DFT results

a free-standing (001) film of 6 cation layers cut from polar orthorhombic (Pca21) Hf0.5Zr0.5O2 (polar axis c, Hf and Zr in alternate planes, with 1 × (O replaced by N on the positive face and H⁺ added on the negative face) per 26 Å² cell) was studied in r2SCAN+rVV10 (remark: not checked against measurements), where its average metal–oxygen bond distance for O bonded to 4 cations at the positively poled surface equals 2.20 Å and its mean net Bader charge of O coordinated to 4 metal atoms at the positive polar face equals -1.37 e.
Within r2SCAN+rVV10, a vacuum-separated ZrO₂ (001) slab containing 7 cation planes and constructed from the non-centrosymmetric orthorhombic structure (space group Pca2_1) (bulk P ∥ c, clean slab, +/− faces set by P as cut) (remark: not checked against measurements; the film left that phase as it relaxed, and what it became depends on the search) is found to have an average metal–oxygen bond distance for O bonded to 4 cations at the positively poled surface of 2.25 Å and a mean net Bader charge of O coordinated to 4 metal atoms at the positive polar face of -1.38 e.